First-principles data

Calculations on the (010) Sn2PbTe3 surface (Immm) (9.5 Å thick layer) with GGA-PBEsol yield a calculated band gap of 0.39 eV.